{"formula": "zinc-blende ZnS(110) with one H2S per top-layer Zn, one third dissociated to SH + H", "case": "surface S atom (bonded to 3 Zn; accepting an H bond from N, accepting an H bond from S; 2.0 Å below the adsorbate-free surface's top heavy atom) beside reacted NH3 (turned into NH4 (with H from the slab, with no bond to the surface)), adsorbate coverage of 0.82 per nm²", "xc": "r2SCAN on r2SCAN+rVV10 geometries", "remark": "the surface is metastable, as it has a lower form; other products may be lower", "ground-state q_Bader(S) [e]": -0.99, "S Bader charge (core-hole state, incl. hole charge) [e]": -0.62}
{"formula": "gaseous BOCl2", "case": "name: dichlorooxoboron", "xc": "binary-encounter-Bethe (BEB) theory on G0W0 levels//ωB97X-D3(BJ)", "remark": "not checked against measurements", "total electron-impact ionization cross section at 15 eV [Å²]": 0.705, "total electron-impact ionization cross section at 20 eV [Å²]": 2.77, "total electron-impact ionization cross section at 30 eV [Å²]": 5.84, "total electron-impact ionization cross section at 50 eV [Å²]": 8.55, "total electron-impact ionization cross section at 70 eV [Å²]": 9.21, "total electron-impact ionization cross section at 100 eV [Å²]": 9.05}
{"formula": "theta-aluminium oxide", "case": "magnesium at the aluminum position next to silicon at the aluminum position, energetically preferred configuration in each charge state", "xc": "HSEsol", "remark": "the supercell may bias an open shell's anisotropy; not checked against measurements", "lowest principal elastic dipole moment at charge +1 and EF = Ev (positive sign: defect expands the lattice) [eV]": 0.4, "elastic dipole P_mid (intermediate eigenvalue, positive for outward expansion of the crystal), charge +1, EF = VBM [eV]": 5.7, "elastic dipole tensor, max. principal value (q = +1, EF at VBM, > 0 for expansion) [eV]": 8.3}
{"formula": "HCOOH* + Cl* → HCOO* + HCl* over Mo(321) at an Cl precoverage of 7.2 per nm²", "case": "1.11 nm² surface supercell", "xc": "RPBE//rev-vdW-DF2", "remark": "the barrier may be too high, as the path starts above the reactants' lowest state; the layer rearranges into a higher form than its reference, and a lower one may exist", "activation barrier for the back reaction starting from separately adsorbed products [eV]": 0.98}
{"formula": "5-cation-layer free-standing R3 HfO2(111) slab", "case": "(hkl) on the 5.1 × 5.1 × 5.1 Å cell, HF coverage of 1 per 44 Å² in-plane cell on each side, faces designated by the polarization before relaxation", "xc": "PBEsol on r2SCAN+rVV10 geometries", "remark": "not checked against measurements", "bulk energy of the parent phase with respect to monoclinic P21/c bulk [meV per cation]": 192.5}
{"formula": "hydrogen-covered germanium (001) 2×1 surface", "case": "reaction BCl3(g) + H* → BCl2* + HCl(g) (exchange with a surface group; the two bonds swap partners) at a surface Sn atom next to Ge, surface cell area 2.56 nm²", "xc": "HSE06-D3(BJ)//r2SCAN+rVV10", "remark": "not checked against measurements", "adsorption energy before reaction (negative if bound) [eV]": -0.54, "E(separated products) − E(separated reactants) [eV]": 0.46, "energy change from separated reactants to products still adsorbed on the surface [eV]": 0.20, "desorption energy of the gas-phase product [eV]": 0.26}
{"formula": "wurtzite GaN", "sg": "P63mc", "case": "Re on Ga's site, charge +3, spin 1/2, about Cs symmetry, nucleus: N with 1 Re at 1.88 Å and 3 Ga at 2.08 to 2.09 Å, 1.88 Å from the atom with the most spin", "xc": "HSE06", "¹⁴N isotropic hyperfine coupling constant [MHz]": -0.96, "axial part b of the ¹⁴N hyperfine interaction (A∥ = a_iso + 2b) [MHz]": 4.16, "CQ(¹⁴N) [MHz]": -0.80, "asymmetry of the EFG tensor": 0.57, "net unpaired spin inside the atomic Voronoi polyhedron [electrons]": 0.064, "site-projected net spin of p character (PAW sphere) [electrons]": 0.029}
{"formula": "gaseous PtCl2(PMe3)", "case": "name: dichloro(trimethylphosphine)platinum", "xc": "G0W0@ωB97X-D3(BJ)//ωB97X-D3(BJ)", "remark": "not checked against measurements", "vertical ionization energy from occupied level 19 (counted from the HOMO, degenerate levels as one) [eV]": 23.5, "vertical ionization energy from occupied level 20 (counted from the HOMO, degenerate levels as one) [eV]": 23.5, "vertical ionization energy from occupied level 21 (counted from the HOMO, degenerate levels as one) [eV]": 25.7}
{"formula": "wurtzite AlN", "sg": "P63mc", "case": "B on Al's site next to C on N's site, charge 0, spin 1/2, about C1 symmetry, nucleus: N with 4 Al at 1.87 to 1.90 Å, 3.04 Å from the atom with the most spin", "xc": "r2SCAN on HSE06 geometries", "remark": "in a test radical the isotropic part was over 25% off the all-electron value", "¹⁴N isotropic hyperfine coupling constant [MHz]": 7.79, "axial part b of the ¹⁴N hyperfine interaction (A∥ = a_iso + 2b) [MHz]": 2.92}
{"formula": "orthorhombic disilicon dinitride oxide", "sg": "Cmc2_1, no. 36", "case": "sinoite, cell setting a > b > c, stretched along [100] with the remaining stresses relaxed", "xc": "r2SCAN", "remark": "past the first instability in r2SCAN", "volume strain εV in tension at ε = 30% [%]": 12.5, "volume strain εV in tension at ε = 31.7% [%]": 12.3, "volume strain εV in tension at ε = 32.5% [%]": 11.9, "volume strain εV in tension at ε = 33.1% [%]": 11.1}
{"formula": "transfer of the cyclic CCHCHCHCH ligand from adsorbed Ir(cyclo[CCHCHCHCH])(C2H4)2 to the Ir(111) surface, giving Ir(C2H4)2* and cyclo[CCHCHCHCH]*", "xc": "harmonic transition-state theory on r2SCAN+rVV10//rev-vdW-DF2", "remark": "the same calculation in rev-vdW-DF2 missed its lab check on barriers; an adsorbate's ring lies on the surface, and has nearly left its metal; the saddle has no imaginary mode on a rigid slab; the saddle is mainly another motion than the bond's breaking", "decadic logarithm of the forward rate coefficient in s⁻¹ at 200 °C": 4.7, "decadic logarithm of the forward rate coefficient in s⁻¹ at 300 °C": 6.3, "decadic logarithm of the forward rate coefficient in s⁻¹ at 400 °C": 7.4}
{"formula": "initially bare Si0.5Ge0.5(100), with buckled dimers (p(2×2)), after adsorbing 13.1 O per nm²", "case": "1.23 nm² cell", "xc": "r2SCAN+rVV10", "remark": "a rebuilt layer, which a real surface needn't reach; from a provisional projection; one random arrangement of the alloy", "ICOHP_avg(O–Si) for introduced O bound to 2 Si (the highest of them more than 0.6 Å above that O) [eV]": -8.61, "mean ICOBI per O–Si bond for added O coordinated to 2 Si and lying more than 0.6 Å below at least one of them": 0.75}
{"formula": "quartz (silicon dioxide)", "sg": "P3_221, no. 154", "case": "sulfur at the oxygen position next to the fluorine interstitial, charge 0, spin 1/2, about C1 symmetry, nucleus: Si with 3 O at 1.60 to 1.61 Å and 1 S at 2.09 Å, 2.09 Å from the atom with the most spin", "xc": "HSE06", "remark": "the isotropic part lacks core polarization", "²⁹Si a_iso [MHz]": 27.4, "axial component b of the ²⁹Si hyperfine tensor (A∥ = a + 2b) [MHz]": -0.58}
{"formula": "cubic yttrium(III) oxide", "case": "hydrogen interstitial, total magnetization (μB): 1 for q = 0, 0 for q = -1, metastable minimum for q = 0", "xc": "DD-r2SCAN", "remark": "one charge is never the lowest (negative U); such values missed their lab check", "free-to-bound emission linewidth at 0 K (electron capture in charge state 0) [eV]": 0.61}
{"formula": "monoclinic zirconium oxide", "sg": "P2_1/c, no. 14", "case": "titanium at the zirconium position next to the oxygen self-interstitial, charge -1, spin 1/2, about C1 symmetry, nucleus: O with 3 Zr at 2.06 to 2.12 Å, 4.46 Å from the atom with the most spin", "xc": "r2SCAN on HSE06 geometries", "remark": "this charge is never the stable one", "¹⁷O NQCC [MHz]": -0.65, "net unpaired spin inside the atomic Voronoi polyhedron [electrons]": 0.023}
{"formula": "TS for F penetration into the Al/Ru-terminated RuAl(110) surface", "case": "F overlayer of areal density 5.3 nm⁻² (4 atoms per cell), most weakly held atom between its optimal sites on the surface and no more than 2.15 Å beneath it, remainder left adsorbed", "xc": "rev-vdW-DF2", "F z-coordinate relative to the top atoms of the clean slab (positive towards vacuum) [Å]": -1.21, "shortest F–Al distance [Å]": 1.84, "shortest F–Ru distance [Å]": 2.18, "distance d_F–F to the nearest neighbouring F of the overlayer [Å]": 4.88, "AIM atomic charge q_F [e]": -0.95}
{"formula": "InGaZnO4 with an amorphous structure", "case": "O atom (bonded to 1 In, 2 Ga and 1 Zn; 2.49 Å from the defect) at an O vacancy with one H 4.1 Å away (charge -1; as H on metal; the missing O was bonded to 2 Ga and 1 Zn; the metals nearest to the vacant site are In at 2.0 Å, In at 2.1 Å, In at 2.4 Å, Ga at 2.8 Å and Ga at 3.5 Å)", "xc": "r2SCAN", "remark": "not checked against measurements; a learned potential made the glass; it may ionize in a larger cell; metals trap two of the electrons, and in HSE06 such forms are almost never as stable as charge +1; without the cell's charged background, about 0.2 eV higher per unit of positive charge; with the core hole its sign may differ", "initial-state O 1s binding energy relative to the average for oxygen in the defect-free film [eV]": -0.25, "O 1s binding energy shift in the initial-state approximation, relative to the same atom without the defect [eV]": -0.58}
{"formula": "amorphous Al2O3 sandwiched between two Mo(110) electrodes", "case": "Al atom (bonded to 2 O at 1.88 Å and 4 Mo at 2.66 to 3.09 Å; 2.2 Å into the amorphous Al2O3 from the electrode's outer plane) in a stack", "xc": "LAK ΔSCF on r2SCAN geometries", "remark": "atoms' shifts narrowly missed their lab check; one small model of the interface; the stack has a lower, rebuilt form; the shift's zero is unsure by a few tenths of an eV; the frozen core made Al's shifts 12% off in test molecules", "Al 2p core-level shift with respect to the mean binding energy in a-Al2O3 3–5.5 Å from the metal [eV]": -1.55}
{"formula": "(2×1)-reconstructed Si(100) surface with each dimer capped by one OH and one H and all OH on the same side of the row", "case": "band of the bend of OH bonded to Si (the higher in wavenumber of 2 such; one mode per cell) at the reacting site before the step O-H* + O-MoO2Cl* → (O)2MoO2* + HCl (earlier: MoO2Cl2 binds at O-H and loses Cl as HCl), 1.2 nm² supercell", "xc": "PBEsol", "remark": "not checked against measurements; another conformer than in r2SCAN+rVV10; rough, from few k-points", "total in-plane IR intensity per cell (both components added) [km/mol]": 110}
{"formula": "amorphous indium zinc oxide with an atomic In:Zn ratio of 1:5", "case": "O atom (bonded to 4 Zn; 3.84 Å from the defect) at interstitial H (charge +1; as a hydroxyl; nearest metals Zn at 2.2 Å, Zn at 2.4 Å, Zn at 2.6 Å, Zn at 2.7 Å and In at 2.8 Å)", "xc": "r2SCAN", "remark": "not checked against measurements; a learned potential made the glass; without the cell's charged background, about 0.2 eV higher per unit of positive charge; with the core hole its sign may differ", "initial-state O 1s binding energy relative to the average for oxygen in the defect-free film [eV]": -0.12, "O 1s binding energy shift in the initial-state approximation, relative to the same atom without the defect [eV]": 0.06}
{"formula": "selenium-doped c-BN (F-43m) (Se on 1.56% of N sites, 1.3×10²¹ Se atoms per cm³)", "case": "neutral dopants on a regular lattice, r2SCAN cell of the dopant-free crystal, SOC off", "xc": "LAK on r2SCAN geometries", "remark": "the same calculation in HSE06 missed its lab check", "calculated energy gap change due to doping, between the band edges of host character [eV]": -0.233}
{"formula": "H3PO4-mediated Hf–O bond scission in the HfO2 model cluster Hf(OH)3-OHf(OH)3 in water", "case": "4 added explicit waters, c(etchant) = 1 mol/L, via initial addition of the new group to the metal", "xc": "ωB97M-V/SMD//B3LYP-D4", "remark": "this method missed its lab check; includes the metal's uptake of water; the metal may hold too few waters; forms with a further bridge, which can be much lower, were left out", "G(reactant complex) − G(separated reactants) at 25 °C [kJ/mol]": -151.8, "first transition-state free energy referenced to the reactants at infinite separation (hafnium–oxygen bond formation, 25 °C) [kJ/mol]": -110.3, "G(first intermediate) − G(separated reactants) at 25 °C (intermediate with the bond intact and a new non-water group on the metal) [kJ/mol]": -166.9, "relative free energy of the bond-intact second intermediate bearing a new non-aqua ligand on the metal (25 °C, sum of isolated reactants set to zero) [kJ/mol]": -120.7, "Gibbs free energy of TS3 (Hf-O bond cleavage) relative to the separated reactants at 25 °C [kJ/mol]": -115.5, "G(product complex) − G(separated reactants) at 25 °C [kJ/mol]": -149.2}
{"formula": "clean Co(0001) single-crystal surface", "case": "ordered monolayer of the carboxylic acid C7H5F9O2 (R-COOH → RCOO* + ½ H2, R = 1H,1H,2H,2H-perfluorohexyl)", "xc": "r2SCAN+rVV10 on rev-vdW-DF2 geometries", "remark": "not checked against measurements; a small difference, which magnifies errors", "reaction energy ΔEr per molecule inserted into the monolayer (from 2.72 to 3.17 molecules/nm², negative if downhill) [eV]": -2.3, "reaction energy ΔEr per molecule inserted into the monolayer (from 3.17 to 3.81 molecules/nm², negative if downhill) [eV]": -1.6}
{"formula": "amorphous phase of In-Ga-Zn-O with 1:4:1 cation stoichiometry", "case": "O atom (of a hydroxyl; neighbours Ga at 1.91 Å (which has 4 O), Ga at 1.93 Å (5 O); H at 0.983 Å; 0.98 Å from the defect) at interstitial H (charge +1; as a hydroxyl; nearest metals Ga at 2.4 Å, Ga at 2.4 Å, Ga at 2.8 Å, Zn at 2.9 Å and Ga at 3.0 Å)", "xc": "r2SCAN ΔSCF", "remark": "a learned potential made the glass; without the cell's charged background, about 0.2 eV higher per unit of positive charge", "XPS chemical shift ΔEb of the O 1s level relative to its mean in the defect-free film [eV]": 1.81}
{"formula": "A-lanthanum(III) oxide", "case": "cobalt at the lanthanum position, charge -2, spin 1, about C1 symmetry, nucleus: O with 1 Co at 1.91 Å and 3 La at 2.39 to 2.43 Å, 1.91 Å from the atom with the most spin, mean of 2 alike", "xc": "r2SCAN on HSE06 geometries", "¹⁷O NQCC [MHz]": -2.31, "net unpaired spin inside the atomic Voronoi polyhedron [electrons]": 0.030}
{"formula": "Au substituting for Cu at the Σ5 (210)[001] symmetric tilt grain boundary in fcc Cu", "case": "one Au atom per 0.14 nm² of boundary, pulled along its normal at 0 K with the lateral lattice held, 30-site bicrystal 3.6 Å across at its narrowest with boundaries 12 Å apart", "xc": "r2SCAN", "mean in-plane stress at the peak normal stress, tension positive [GPa]": 12.8, "shear stress τ on the boundary plane at maximum σn [GPa]": 0.0}
{"formula": "wurtzite AlN alloyed with Be and Sn at 4.17% and 4.17% of the cation sites, respectively", "case": "zero stress, one Al44Be2Sn2N48 SQS supercell, coherent switching path through the planar layered-hexagonal structure", "xc": "r2SCAN+rVV10", "remark": "this method missed its lab check; real films switch at far lower fields", "intrinsic coercive field from max. dE/dP along the path, forward switching [MV/cm]": 30.5, "intrinsic coercive field from the maximum slope of the switching path, backward [MV/cm]": 31.1}
{"formula": "Si4O5N2 layer on the (001) surface of silicon", "case": "N dangling bond (backed by two Si) with O in place of the N (charge 0; 3.6 Å into the amorphous Si4O5N2 from the interface; nearest its centre are O at 0.0 Å, Si at 1.6 Å and Si at 1.6 Å) in a stack", "xc": "PBEsol on HSE06 geometries", "remark": "atoms' shifts narrowly missed their lab check; one small model of the interface", "initial-state Si 2p XPS shift produced by the defect at a single atomic site 3.3 Å from its center [eV]": 0.04, "initial-state O 1s XPS shift produced by the defect at a single atomic site 3.3 Å from its center [eV]": -0.03, "initial-state Si 2p XPS shift produced by the defect at a single atomic site 3.4 Å from its center [eV]": 0.02, "initial-state O 1s XPS shift produced by the defect at a single atomic site 3.4 Å from its center [eV]": 0.01, "initial-state Si 2p XPS shift produced by the defect at a single atomic site 3.5 Å from its center [eV]": 0.05, "initial-state O 1s XPS shift produced by the defect at a single atomic site 3.5 Å from its center [eV]": -0.17}
{"formula": "CO2(ads) → CO(ads) + O(ads) over CO-precovered (6.6 per nm²) Al/Co-terminated CoAl(110)", "case": "0.91 nm² surface supercell", "xc": "rev-vdW-DF2", "remark": "this method missed its lab check on clean surfaces' barriers; the layer rearranges into a higher form than its reference, and a lower one may exist; any barrier to entering the layer is left out", "ETS relative to the gas-phase reactant [eV]": -0.34}
{"formula": "Mg3Pt", "sg": "P63cm", "case": "r2SCAN structure", "xc": "r2SCAN with spin–orbit coupling + Boltzmann transport with a constant relaxation time", "remark": "the same calculation in r2SCAN missed its lab check on Hall coefficients for a constant mean free path; may not be converged", "ordinary Hall coefficient R0 at 295 K in a weak field parallel to a (negative for electron-like carriers) [×10⁻¹⁰ m³/C]": 4.48, "normal Hall coefficient at 295 K in a weak magnetic field parallel to c (negative for n-type conduction) [×10⁻¹⁰ m³/C]": 1.68, "directional mean of the ordinary Hall coefficient for ωcτ ≪ 1 at 295 K (RH < 0 for electrons) [×10⁻¹⁰ m³/C]": 3.54}
{"formula": "vapor-phase ligand metathesis of ScH2Br with SiH4 giving ScH3 and SiH3Br", "xc": "ωB97X-D3(BJ)", "interatomic distance R(Sc-H) of the newly created bond in the first product [Å]": 1.82, "first-product Mayer bond order for the newly created Sc–H bond": 0.96, "Hirshfeld charge q(Sc) in the first product [e]": 0.73, "interatomic distance R(Si-Br) of the newly created bond in the second product [Å]": 2.21, "BO_Mayer(Si–Br) of the new bond in product 2": 1.13, "Hirshfeld charge on Si in the second product [e]": 0.31}
{"formula": "reaction Rh(CH2CHCH2)(CO)2* → Rh(CH2CHCH2)(CO)* + CO* on Si-terminated MnP-type RhSi(011) (axes b < a < c) precovered with 3.8 CH2CHCH2 per nm²", "case": "1.58 nm² surface supercell", "xc": "RPBE//rev-vdW-DF2", "remark": "the layer has a lower arrangement that the search missed; the layer rearranges into a higher form than its reference, and a lower one may exist; any barrier to entering the layer is left out", "ETS relative to the gas-phase reactant [eV]": 1.36}